Simulation summary

Q: What does DFT-PBE give for the (010) surface of FeNiB2 (space group P21/m) (7.5 Å film) (remark: doubtful: it includes the strain energy of another functional's geometry)?
A: The surface energy is 3.1 J/m^2.

Q: What does SevenNet-0 (machine-learned potential) give for a tetragonal In1 Li2 O4 Sc1(100) slab (space group #119) (4.2 Å film)?
A: The surface energy is 0.7 J/m^2.

Task: estimate the DFT-PBEsol result for a rhombohedral ordered ZnS0.5Se0.5(11-20) slab (space group #160) (3.9 Å film).
Answer: surface energy 0.4 J/m^2

Q: What does optB88-vdW give for a trigonal Pb2 Se1 Sn1 Te2(10-10) slab (space group #164) (15.7 Å film) (remark: doubtful: it includes the strain energy of another functional's geometry)?
A: The surface energy is 0.5 J/m^2.

Q: What does DFT-PBEsol give for the (010) surface of Ni2GeSi (space group P21/m) (10.1 Å film)?
A: The surface energy is 1.9 J/m^2.

Q: What does DFT (r2SCAN) give for the (101) surface of TaP4 (space group P4/mmm) (5.4 Å film) (remark: doubtful: it includes the strain energy of another functional's geometry)?
A: The surface energy is 0.7 J/m^2.

Q: What does DFT-PBEsol give for a tetragonal strontium hafnium oxide(100) slab (space group #140) (5.7 Å film)?
A: The surface energy is 1.2 J/m^2.

Q: What does r2SCAN+D3(BJ) give for the (11-20) surface of Al3PAs2 (space group P3m1) (5.9 Å film) (remark: doubtful: it includes the strain energy of another functional's geometry)?
A: The surface energy is 1.1 J/m^2.

Q: What does PBE+D3(BJ) give for the (110) surface of LaSO (space group Cmce) (8.2 Å film) (remark: doubtful: it includes the strain energy of another functional's geometry)?
A: The surface energy is 1.1 J/m^2.

Q: What does DFT-PBE give for a trigonal ordered Mg0.5Zn0.5Se(11-20) slab (space group #156) (10.4 Å film)?
A: The surface energy is 0.3 J/m^2.

Task: estimate the PET-OMAD-S (machine-learned potential) result for a rhombohedral ordered NaCl0.5Br0.5(11-20) slab (space group #166) (10.4 Å film).
Answer: surface energy 0.3 J/m^2

Task: estimate the DFT-PBEsol result for a cubic Mo1 Nb1(110) slab (space group #221) (11.4 Å film) (remark: doubtful: it includes the strain energy of another functional's geometry).
Answer: surface energy 2.9 J/m^2